First-principles data

We ran HSE06 on TiSi3C4 [P3m1] and found that its calculated electronic band gap is 1.7 eV.

When Sc<sub>3</sub>CuGa<sub>5</sub> [P-62m] is calculated with HSE06, the calculated electronic band gap is 0.0 eV.

We ran SCAN0 on Si<sub>2</sub>CN<sub>4</sub> [Aea2] and found that its calculated electronic band gap is 6.9 eV.

We ran HISS on GaB<sub>2</sub>P<sub>3</sub> [P3m1] and found that its calculated electronic band gap is 1.1 eV.

When zinc titanium nitride [I-42d] (sheared by +2.25% between the [001] and [100] axes) is calculated with DD-PBE0, the calculated electronic band gap is 2.6 eV.

We ran r²SCAN on FeB [Cmcm] (+2.4% biaxial strain in the (001) plane) and found that its calculated electronic band gap is 0.0 eV. Measurements on unstrained FeB (Pnma) find a band gap of 0 eV (a metal, no gap).

When NbIrZn [Cmcm] is calculated with HSE06, the calculated electronic band gap is 0.0 eV.

When AlB2-type titanium diboride [P6/mmm] is calculated with HSEsol+SOC, the calculated electronic band gap is 0.0 eV. In the lab, it shows a band gap of 0 eV (a metal, no gap).